Computed values

Crystal	Theory	Remark	Dielectric constant (electronic part)	Total static dielectric constant
amorphous Al43.2Mg2.8O27N27	r2SCAN+rVV10	a learned potential made the glass	3.53	8.54
amorphous La8.1O57.3B15Si3.1Mg16.5	r2SCAN+rVV10	a learned potential made the glass	2.97	10.7
amorphous Ta89Sc11 oxide	r2SCAN+rVV10	a learned potential made the glass	4.26	19.0
amorphous Si67Al33 oxide	r2SCAN+rVV10	a learned potential made the glass	2.20	4.38
amorphous Zr-Y-O (cation ratio Zr:Y = 81:19)	r2SCAN+rVV10	a learned potential made the glass	4.53	23.4
amorphous silicon boron lanthanum oxide (Si0.57B0.23La0.2O1.785)	r2SCAN+rVV10	a learned potential made the glass	2.63	7.72
amorphous tin gallium oxide (Sn0.64Ga0.36O1.82)	r2SCAN+rVV10	a learned potential made the glass	4.08	14.2
amorphous hafnium yttrium titanium oxide (Hf0.74Y0.15Ti0.11O1.925)	r2SCAN+rVV10	a learned potential made the glass	4.46	19.9
amorphous As-Te-Sb-Se (26 at.% Te, 24 at.% Sb and 20 at.% Se, balance As)	r2SCAN+rVV10	a learned potential made the glass	15.1	33.3
amorphous Si0.579C0.126N0.295:H (5 at.% H, ρ = 2.424 g/cm³)	r2SCAN+rVV10	a learned potential made the glass	7.84	11.7
amorphous Ti-W-Zr-O (cation ratio Ti:W:Zr = 85:8:7)	r2SCAN+rVV10	a learned potential made the glass	5.36	26.6
amorphous Zr55Nb25Al20 oxide	r2SCAN+rVV10	a learned potential made the glass	4.51	20.9